DFT results

At the DFT (r2SCAN) level, a neutral native Ir interstitial (Ir_{i}) in Sr2ScIr4Ge3 (space group P-4m2) (supercell of 30 atoms) shows a largest displacement of a host atom of 1.187 Å.
At the r2SCAN+D3(BJ) level, a neutral Sn interstitial in ZrSnS3Se (space group Pmn21) (24-atom cell) (remark: doubtful: the cells may differ in a second way, such as a distortion that only some of them made, so their differences needn't come from the stated change) shows a largest displacement of a host atom of 3.295 Å.
According to hybrid DFT (HSE06), a neutral H interstitial defect (H_{i}) in CaInAlF6 (space group P312) (supercell of 27 atoms) has a largest displacement of a host atom of 0.623 Å.
According to DFT (r2SCAN), a neutral native Ba interstitial (Ba_{i}) in BaSr15 (space group P4/mmm) (supercell of 32 atoms) has a largest displacement of a host atom of 1.563 Å.
According to DFT (r2SCAN), a neutral H interstitial defect (H_{i}) in SrCuTeO6 (space group P312) (supercell of 27 atoms) has a largest displacement of a host atom of 0.231 Å.
According to DFT (r2SCAN), a neutral Al interstitial in Al6As5Sb (space group C222) (24-atom cell) has a largest displacement of a host atom of 0.142 Å.
At the DFT (r2SCAN) level, a neutral native Cd interstitial (Cd_{i}) in ScCd3InO6 (space group R3m) (supercell of 44 atoms) shows a largest displacement of a host atom of 1.311 Å.
According to DFT (r2SCAN), a neutral H interstitial defect (H_{i}) in Ba5Mg4In4 (space group P-1) (supercell of 26 atoms) has a largest displacement of a host atom of 0.121 Å.